gaseous As(OiPr)3 / PBE0-D3(BJ) / shortest centre–ligand As–O bond length 1.754 Å / longest As-O bond length, centre to ligand 1.791 Å / IAO atomic charge at the As centre 1.23 e / q(As) of the central atom from Bader analysis 1.80 e